{"formula": "clean (0001) face of Al2O3 in the alpha phase", "case": "surface Al atom (bonded to 6 O; 1.0 Å below the surface's top heavy atom; one of 7 alike)", "xc": "r2SCAN on r2SCAN+rVV10 geometries", "ground-state Bader charge of Al [e]": 2.50, "final-state Bader charge of Al, including the core-hole charge [e]": 2.99}
{"formula": "first intermediate formed when aqueous H3PO4 cleaves the Si-N bond of the silicon nitride model cluster Si(NH2)2(OH)-NHSiH3", "case": "3 further explicit waters, etchant at 1 mol/L, associative path; at this point: adduct", "xc": "B3LYP-D4/C-PCM", "Si–N(leaving group) distance [angstrom]": 1.731}
{"formula": "wurtzite Al0.75Sc0.25N with 8.33% Y on the cation sublattice", "case": "(0001) film, equibiaxial strain +1%, one SQS realization, cell contents Al32Sc12Y4N48", "xc": "r2SCAN+rVV10", "mean net Bader charge of Al [e]": 2.49, "mean net Bader charge of Y [e]": 1.97, "mean net Bader charge of Sc [e]": 1.89, "mean net Bader charge of N [e]": -2.29}
{"formula": "Si2H6-adsorbed hydroxylated m-ZrO2 (-111) surface, 4.5 bridging OH groups/nm²", "case": "molecular adsorption, coverage 0.75 nm⁻²", "xc": "r2SCAN+rVV10", "remark": "not checked against measurements; a bond of the surface opens", "energy of adsorption, negative when adsorption is favorable [eV]": -0.83}